First-principles data

otherwise H-covered Si(001)-2×1, reaction AlCl3(g) → AlCl2* + Cl* (dissociative adsorption) at the two atoms of one dimer (bare Si and bare Si), 2.36 nm² cell by r2SCAN+rVV10 (remark: the saddle may be that of another motion) -> change in outward dipole moment per cell from the initial surface to the transition state -0.32 e Å, Hirshfeld atomic charge q of the Al reaction center at the transition state 0.38 e, Hirshfeld atomic charge q of the Cl reaction center at the transition state -0.11 e
clean α-quartz SiO2(0001) terminated with Si–O–Si bridges, reaction H2S → SH* + H* (dissociative adsorption), calculated in a cell of 1.44 square nanometers by r2SCAN+rVV10 (remark: the saddle covers only part of the step; the saddle may be that of another motion) -> change in outward dipole moment per cell from the initial surface to the transition state -0.02 e Å